| compound | space group | method | remark | result |
|---|---|---|---|---|
| SrPbO2 | P4/mmm | MACE-MPA-0 (machine-learned potential) | without LO-TO splitting | highest Γ-point phonon frequency 225 cm-1 |
| rocksalt gallium(III) arsenide | - | PBE | doubtful: it includes the strain energy of another functional's geometry | E − EZB 326.2 meV/atom |
| rutile platinum(IV) oxide | P4_2/mnm | rSCAN | - | D(E) averaged from about 0.2 eV below to about 0.2 eV above EF 0.346 states/eV per atom |
| orthorhombic palladium disulfide | - | r2SCAN | - | D(E) averaged from about 0.4 eV below to about 0.4 eV above EF 0.133 states/eV per atom |